We ran DFT-r2SCAN on rhombohedral CaGa2Sb2O7 (R32) and found that its average volume per atom is 15.9 Å³/atom.

We ran DFT-r2SCAN on Ti2AlN (P63/mmc) (+2% uniaxial strain along [1-100]) (remark: without LO-TO splitting) and found that its highest phonon wavenumber at q = 0 (without LO–TO splitting) is 602 cm⁻¹.

When V2O5 (Pmmn) is measured, the band gap is 2.2 eV (indirect). We ran HSE06+D3(BJ) on beta-V2O5 and found that its computed VBM–CBM gap is 3.02 eV.

We ran LDA+SOC on A15 Nb3Si and found that its mean density of states in a window of roughly ±0.2 eV centred on EF is 1.374 states/eV per atom.

When monoclinic Sr2PbO4 (P2_1/m) is calculated with DFT-PBEsol (remark: without LO-TO splitting), the highest phonon wavenumber at q = 0 (without LO–TO splitting) is 631 cm⁻¹.

When tetragonal BaMgCu (P4/nmm) (with the lattice vectors of BaMgAu) is calculated with DFT-PBEsol (remark: without LO-TO splitting), the highest phonon wavenumber at q = 0 (without LO–TO splitting) is 236 cm⁻¹.

When tetragonal CdSiBi2 (I-42d) (uniaxial strain ∥ [100]: +2%) is calculated with DFT (LDA) (remark: without LO-TO splitting), the highest phonon wavenumber at q = 0 (without LO–TO splitting) is 302 cm⁻¹.

When cubic C (Fd-3m) (applied [001]–[110] shear of +1.12%) is calculated with DFT-PBEsol, the strain energy per atom is 1.261 meV/atom and the tangential stress is 6.409 GPa.

When monoclinic SnPbC3Si3 (Pm) is calculated with DFT-r2SCAN, the computed VBM–CBM gap is 0.00 eV.

When monoclinic LuAlNb2O8 (Cm) (with the lattice vectors of LuGaNb2O8) is calculated with DFT-r2SCAN (remark: without LO-TO splitting), the highest phonon wavenumber at q = 0 (without LO–TO splitting) is 892 cm⁻¹.

We ran RS-DDH on rhombohedral Mg2HgZn2Se5 (R3m) and found that its computed VBM–CBM gap is 1.68 eV.

When Y3ScAl4Ge4 (Cm) is calculated with DFT-r2SCAN, the mean density of states in a window of roughly ±0.4 eV centred on EF is 0.288 states/eV per atom, the highest zone-center phonon frequency of the computed cell is 322.1 cm⁻¹ and the alloy formation enthalpy from the Cmcm parent compounds ScAlGe and YAlGe is 10.57 meV/atom.